bilayer of α-In2Se3-type Al2Se3 (fourfold side down) midway between AbBcA BcCaB and AbBcA CaAbC stacking, sites lettered from the bottom, anions in capitals
functional: HSE06-D3(BJ) on r²SCAN+rVV10 geometries
remark: not checked against measurements; sensitive to the layer spacing, which this method didn't relax
ΔE relative to AbBcA BcCaB stacking: 26.24 meV per unit cell